We ran GGA-PBE on ordered In0.75Ga0.125Al0.125N (Pm) (under biaxial strain of -0.5% in the (001) plane) and found that its cell volume per atom is 15 Å³ per atom. When a 2D form of Sb2Te3 (antimony tritelluride) (+0.8% uniaxial strain along the shortest lattice vector) is calculated with DFT-LDA, the lowest zone-center optical phonon frequency (negative if imaginary) is 50.19 1/cm.